polar o-ZrO<sub>2</sub> with 6.25% of the cations replaced by Er and 1.56% of the O sites left vacant as compensation, (001)-oriented film at +2% biaxial strain, single Zr<sub>30</sub>Er<sub>2</sub>O<sub>63</sub> special quasirandom structure / DFT (LDA) (remark: not checked against measurements) / mean static relative permittivity at constant strain 26.6 / low-frequency dielectric constant along the growth direction at constant strain 28.0 / ⟨ε<sub>∞</sub>⟩ 5.41 / static dielectric constant along the long a axis at fixed strain 22.4 / clamped static relative permittivity along b 29.4 / ε<sub>33</sub>^S (static, polar axis c) 28.0